Calculated properties

We ran ωB97M-V/SMD//B3LYP-D4 on the cleavage of the Si–O bond by H3PO4 in water for the Si(OH)3-OSi(OH)3 cluster model of SiO2 (6 further explicit waters, etchant at 1 mol/L, an alternative to the lowest path found, associative path) (remark: this method missed its lab check) and found that its ΔG‡(25 °C, largest rise from reactants or any earlier minimum) is 72.3 kJ mol⁻¹.

When HF-mediated Si–N bond cleavage in the Si(NH2)3-NH2 cluster model of SiN_x in water (4 further explicit waters, etchant at 1 mol/L, associative path) is calculated with ωB97M-V/SMD//B3LYP-D4 (remark: this method missed its lab check; ωB97M-V's Si-N barriers are far below those from measured etch rates), the ΔG‡(25 °C, largest rise from reactants or any earlier minimum) is 18.0 kJ mol⁻¹ and the log10 of the per-bond transition state theory rate in s⁻¹ at 25 °C in 1 M etchant is 9.6.

When the Si–Si oxidation reaction between the HO2⁻ anion and the SiF3–SiH2SiH3 molecular cluster model of silicon in water (3 further explicit waters, etchant at 1 mol/L, an alternative to the lowest path found, multistep oxidation) is calculated with DLPNO-CCSD(T)/CBS//B3LYP-D4 plus ωB97M-V/SMD solvation (remark: this method missed its lab check; rough, as a constrained structure stands in for a saddle), the ΔG‡(25 °C, largest rise from reactants or any earlier minimum) is 27.9 kJ mol⁻¹.

We ran ωB97M-V/C-PCM//B3LYP-D4 on HF2⁻-induced rupture of the Ge–Ge bond in the model germanium cluster Ge(GeH3)3-GeH3 in water with NH4⁺ present (3 further explicit waters, etchant at 1 mol/L, its parts already together, direct path with no adduct) (remark: this method missed its lab check; ωB97M-V's barriers for Ge and SiGe are far above those from measured etch rates) and found that its ΔG‡(25 °C, largest rise from reactants or any earlier minimum) is 177.2 kJ mol⁻¹ and its log10 of the Eyring rate constant per bond (s⁻¹) at 25 °C and 1 M preassociated etchant is -18.2.